Computed values

* RhNbSe2Te2 [Pm], Sb substituting for Se (next to 2 Nb and 1 Rh), 1 in 8: DFT-LDA mean density of states in a window of roughly ±0.4 eV centred on EF 0.315 states/eV per atom
* NbPt [P4/mmm], Mn substituting for Nb, 1 in 16: GGA-PBEsol mean density of states in a window of roughly ±0.4 eV centred on EF 0.646 states/eV per atom, degree of spin polarisation around EF 2.23 %, total spin magnetic moment of the cell 2.293 Bohr magnetons, largest atomic spin magnetic moment 2.760 Bohr magnetons
* Au2HfN2Zr5 [I4/mmm]: MS2 mean density of states in a window of roughly ±0.4 eV centred on EF 0.642 states/eV per atom
* Ni4Zn [R-3m], neutral Zn-on-Ni antisite defect (next to 9 Ni and 3 Zn), cell size N_atoms = 35: r²SCAN mean density of states in a window of roughly ±0.4 eV centred on EF 0.956 states/eV per atom, degree of spin polarisation around EF -61.91 %, total spin magnetic moment of the cell 16.29 Bohr magnetons, largest atomic spin magnetic moment 0.805 Bohr magnetons
* Ir2Si2U [I4/mmm], Hf incorporated on the U sublattice, substituted fraction x = 1/6: DFT-LDA mean density of states in a window of roughly ±0.4 eV centred on EF 1.310 states/eV per atom, degree of spin polarisation around EF 13.16 %, total spin magnetic moment of the cell 2.392 Bohr magnetons, largest atomic spin magnetic moment 1.642 Bohr magnetons
* SrCaNb2O6 [I-42m]: HSE mean density of states in a window of roughly ±0.4 eV centred on EF 0.234 states/eV per atom
* Mg4Rh3Ni [R-3m], Ca substituting for Mg (next to 3 Ni and 5 Rh), 1 in 16: GGA-PBEsol mean density of states in a window of roughly ±0.4 eV centred on EF 0.631 states/eV per atom
* BaScSi [P4/nmm], Pb incorporated on the Si sublattice, substituted fraction x = 1/8: r²SCAN mean density of states in a window of roughly ±0.4 eV centred on EF 0.797 states/eV per atom
* Cu4Ge [P4/nbm]: r²SCAN mean density of states in a window of roughly ±0.4 eV centred on EF 0.256 states/eV per atom
* AuMg4PtRh2 [R-3m], neutral vacant Rh site, cell size N_atoms = 32: HSEsol mean density of states in a window of roughly ±0.4 eV centred on EF 0.235 states/eV per atom
* Co9Se8 [I4/mmm], neutral vacant Se site (5-fold site), cell size N_atoms = 34: rev-vdW-DF2 mean density of states in a window of roughly ±0.4 eV centred on EF 0.767 states/eV per atom, degree of spin polarisation around EF -15.87 %, total spin magnetic moment of the cell 4.243 Bohr magnetons, largest atomic spin magnetic moment 1.041 Bohr magnetons
* Zr2Se3Te [C2/m]: vdW-DF-C09 mean density of states in a window of roughly ±0.4 eV centred on EF 0.196 states/eV per atom
* Co3Si [Pm-3m]: HSE mean density of states in a window of roughly ±0.4 eV centred on EF 0.254 states/eV per atom, degree of spin polarisation around EF -4.75 %, largest atomic spin magnetic moment 1.750 Bohr magnetons
* OSc6 [P-31m]: GGA-PBEsol mean density of states in a window of roughly ±0.4 eV centred on EF 1.385 states/eV per atom
* B2Ba3Pt7 [C2/m], Ga incorporated on the B sublattice, substituted fraction x = 1/6: vdW-DF2 mean density of states in a window of roughly ±0.4 eV centred on EF 0.295 states/eV per atom
* Ba8IrO2 [P-1], neutral vacant Ba site (11-fold site), cell size N_atoms = 33: HISS mean density of states in a window of roughly ±0.4 eV centred on EF 0.726 states/eV per atom
* LaYCu4Si4 [Cmmm]: GGA-PBEsol mean density of states in a window of roughly ±0.4 eV centred on EF 0.249 states/eV per atom, shear modulus (VRH average) 77.58 GPa, modulus of elasticity (Hill average) 192.5 GPa, highest Γ-point phonon frequency of the simulation cell 426.2 1/cm, mixing enthalpy with respect to I4/mmm YCu2Si2 and I4/mmm LaCu2Si2 8.593 meV per atom, polycrystalline Poisson's ratio ν (Hill average) 0.241
* Nb3Ru [Pm-3n]: r²SCAN mean density of states in a window of roughly ±0.4 eV centred on EF 0.700 states/eV per atom
* Ag3SiTe4 [Pmn21], neutral Te vacancy (site 2 of 3), 32-atom cell: HSE mean density of states in a window of roughly ±0.4 eV centred on EF 0.384 states/eV per atom
* 211 MAX phase vanadium aluminum carbide, Ti incorporated on the vanadium sublattice, substituted fraction x = 1/16: r²SCAN mean density of states in a window of roughly ±0.4 eV centred on EF 0.514 states/eV per atom
* PtTe [R-3m], I substituting for Te, 1 in 26: DFT-LDA mean density of states in a window of roughly ±0.4 eV centred on EF 0.444 states/eV per atom
* Ag2Pd5Zr [I4/mmm]: r2SCAN+D3(BJ) mean density of states in a window of roughly ±0.4 eV centred on EF 0.333 states/eV per atom
* Al3MnV12 [Pmmm], neutral vacant vanadium site (site 2 of 5), cell size N_atoms = 32: r²SCAN mean density of states in a window of roughly ±0.4 eV centred on EF 1.026 states/eV per atom
* CoSSe [P213], P incorporated on the S sublattice, substituted fraction x = 1/8: r²SCAN mean density of states in a window of roughly ±0.4 eV centred on EF 0.708 states/eV per atom
* Cr3WMo2C6 [P3m1], neutral C vacancy (site 4 of 6), 48-atom cell: GGA-PBEsol mean density of states in a window of roughly ±0.4 eV centred on EF 0.363 states/eV per atom
* Zr2TiMoC4 [R3m], Ge substituting for C (next to 3 Mo and 3 Zr), 1 in 16: DFT-LDA (remark: doubtful: the cell, or its vacuum, may be too small for this result) mean density of states in a window of roughly ±0.4 eV centred on EF 0.236 states/eV per atom
* Co3Fe6Ni3Pt2 [Amm2]: GGA-PBEsol mean density of states in a window of roughly ±0.4 eV centred on EF 1.077 states/eV per atom, degree of spin polarisation around EF -57.35 %, largest atomic spin magnetic moment 2.771 Bohr magnetons, mixing enthalpy with respect to I4mm Fe3Co3Pt and I4mm Fe3Ni3Pt 27.58 meV per atom
* Ag2Ba4Pt [P-1], neutral Ag-on-Pt antisite defect, cell size N_atoms = 35: HSE mean density of states in a window of roughly ±0.4 eV centred on EF 0.542 states/eV per atom
* Nb4O5 [P42/nmc], Lu incorporated on the Nb sublattice, substituted fraction x = 1/16: HISS mean density of states in a window of roughly ±0.4 eV centred on EF 0.069 states/eV per atom
* O4RuW [Cmmm]: optB88-vdW mean density of states in a window of roughly ±0.4 eV centred on EF 0.482 states/eV per atom
* CaNb2Ru3 [P4/mmm], Mn incorporated on the Ru sublattice (14-fold site), substituted fraction x = 1/12: GGA-PBEsol mean density of states in a window of roughly ±0.4 eV centred on EF 0.541 states/eV per atom
* LaTe4Y3 [Cmmm], neutral vacant Y site (site 2 of 2), cell size N_atoms = 32: GGA-PBEsol mean density of states in a window of roughly ±0.4 eV centred on EF 0.547 states/eV per atom